Simulation summary

hydroxylated α-cristobalite SiO2(101) (4.9 OH/nm², single silanols), etch step (*O)SiF3 + HCl(g) + NH3(g) → *OH + NH3(g) + SiClF3(g) (HCl breaking the last Si-O back bond, with NH3 as the proton's relay; once the site has reacted with 2 HF), simulation cell of 1.63 nm²; r²SCAN+rVV10 (remark: not checked against measurements; a better way to the gas may need less); ΔE_des for removal of both gas-phase products: 1.21 eV
amorphous HfO2 slab with an areal density of 6.7 OH per nm², etch step *Hf + *OH + HF(g) + NH3(g) → *Hf-F + H2O(g) + NH3(g) (HF turning OH into H2O, with NH3 as the proton's relay), surface area of 1.19 nm² per cell; r²SCAN+rVV10 (remark: not checked against measurements; a better way to the gas may need less; one patch of a glass that a learned potential made; the product is barely a minimum); energy to desorb both gaseous products: 2.01 eV